a film of largely disordered Zn3Pt on ZrO2, with 2 interfacial O atoms per nm² was studied in r2SCAN with HSE06 band edges (remark: a learned potential made the glass; doubtful), where its p-type SBH equals 3.652 eV.
the Sc0.8Ba0.2O1.4/GaN interface was studied in r2SCAN with hybrid band edges (remark: a learned potential made the glass), where its valence-band offset ΔE_v (hole barrier) equals 0.641 eV.
a cubic LaS(100) contact on rhombohedral Bi2Se3(0001) was studied in r2SCAN+rVV10 with HSE06 band edges (remark: this method failed a lab check: a barrier's change between two metals on one substrate), where its p-type SBH equals 1.13 eV.
Within r2SCAN with HSE06 band edges, largely disordered Al3Os on amorphous HfO2 with 2 O/nm² between them (remark: a learned potential made the glass; doubtful) is found to have a p-type SBH of 4.223 eV.
Within r2SCAN with hybrid band edges, the Ta0.6Mg0.4O1.9/GaN interface (remark: a learned potential made the glass) is found to have a valence-band offset ΔE_v (hole barrier) of 1.271 eV.
Within r2SCAN with HSE06 band edges, a film of crystalline V3TiN4 on Al2O3, with 4.5 interfacial O atoms per nm² (remark: a learned potential made the glass; doubtful) is found to have a p-type SBH of 2.951 eV.
a film of In3Ni on Al2O3 was studied in r2SCAN with HSE06 band edges (remark: a learned potential made the glass; doubtful), where its p-type SBH equals 4.343 eV.
Within r2SCAN with HSE06 band edges, crystalline Nb3TiN4 on amorphous HfSiO4 with 2 O/nm² between them (remark: a learned potential made the glass; doubtful) is found to have a p-type SBH of 3.687 eV.